amorphous In-Ga oxide (In:Ga = 1:5), Ga atom (bonded to 4 O; 3.41 Å from the defect) at an O vacancy holding one H (charge -1; as H on metal; the missing O was bonded to 1 In and 2 Ga; nearest metals Ga at 1.8 Å, In at 2.1 Å, Ga at 2.1 Å, Ga at 3.4 Å and Ga at 3.6 Å) by r2SCAN (remark: not checked against measurements; a learned potential made the glass; metals trap two of the electrons, and in HSE06 such forms are almost never as stable as charge +1; without the cell's charged background, about 0.2 eV higher per unit of positive charge; with the core hole its sign may differ) => initial-state Ga 1s core-level binding energy shift relative to the Ga average in the defect-free film -0.54 eV, initial-state ΔBE(Ga 1s) vs. the same atom without the defect 0.19 eV
amorphous Ga2O3 (a-Ga2O3), Ga atom (bonded to 4 O; to 5 O without the defect; 2.46 Å from the defect) at interstitial H (charge +1; as a hydroxyl; nearest metals Ga at 2.4 Å, Ga at 2.5 Å, Ga at 2.7 Å, Ga at 3.0 Å and Ga at 3.5 Å) by r2SCAN (remark: not checked against measurements; a learned potential made the glass; includes a lasting rearrangement of the glass; without the cell's charged background, about 0.2 eV higher per unit of positive charge; with the core hole its sign may differ) => initial-state Ga 1s core-level binding energy shift relative to the Ga average in the defect-free film -0.01 eV, initial-state ΔBE(Ga 1s) vs. the same atom without the defect 0.11 eV
amorphous ternary oxide containing gallium and zinc in a mole ratio of 5 to 1, Ga atom (bonded to 4 O; 3.97 Å from the defect) at interstitial H (charge -1; as a hydroxyl; nearest metals Ga at 2.4 Å, Ga at 2.5 Å, Zn at 2.8 Å, Ga at 2.9 Å and Ga at 3.0 Å) by r2SCAN (remark: not checked against measurements; a learned potential made the glass; metals trap two of the electrons; includes a lasting rearrangement of the glass; without the cell's charged background, about 0.2 eV higher per unit of positive charge; with the core hole its sign may differ) => initial-state Ga 1s core-level binding energy shift relative to the Ga average in the defect-free film 0.18 eV, initial-state ΔBE(Ga 1s) vs. the same atom without the defect -0.21 eV